| formula | case | theory | remark | reaction energy with each species adsorbed separately [eV] |
|---|---|---|---|---|
| CF_ad → Cad + F_ad on the (110) surface of Mo | - | rev-vdW-DF2 | not checked against measurements | -1.49 |
| reaction cyclo[C(CH(CH3)2)CH(O)CHC(CH3)CHCH]* → cymene* + O* on Ru(0001) | cymene: p-cymene | r2SCAN+rVV10//rev-vdW-DF2 | not checked against measurements | -1.56 |